compound & space group & functional & remark & net magnetic moment μ [μ_B/atom] \\
\hline
LiCaAs & P4/nmm & r2SCAN meta-GGA & - & 0.00 \\
Zr$_5$Os$_3$C & P4/mmm & r2SCAN meta-GGA & - & 0.00 \\
CaCo$_3$O$_6$ & Cmcm & r2SCAN meta-GGA & the magnetic order is undecided & 0.00 \\
MoFe3Au3ZnSn & P4mm & r2SCAN meta-GGA & the magnetic order is undecided & 0.91 \\
In$_2$TaO$_5$ & P2/c & r2SCAN meta-GGA & - & 0.00 \\
Ag$_2$HfO$_3$ & Immm & r2SCAN meta-GGA & - & 0.00 \\
CuVO$_3$ & Im$\bar{3}$ & r2SCAN meta-GGA & - & 0.00 \\
Y2AgV9S18 & C2/m & r2SCAN meta-GGA & the magnetic order is undecided & 0.40 \\
V$_2$PtSnSb$_2$ & Cmcm & r2SCAN meta-GGA & - & 0.00 \\
Ti3SiO8 & C2/c & r2SCAN+U & - & 0.00 \\
MnZrO$_3$ & Pnma & r2SCAN+U & - & 0.00 \\
BiMnO$_2$F & Cc & r2SCAN+rVV10 & - & 0.00 \\
GeW$_2$O$_6$ & Pm & r2SCAN meta-GGA & - & 0.00 \\
Re$_2$TcO$_6$ & P$\bar{3}$1m & r2SCAN meta-GGA & - & 0.00 \\
T′-La$_4$Ni$_3$O$_8$ & - & r2SCAN+U & - & 0.00 \\
Ni$_3$RuSb$_3$ & P2$_1$/m & r2SCAN+rVV10 & - & 0.00 \\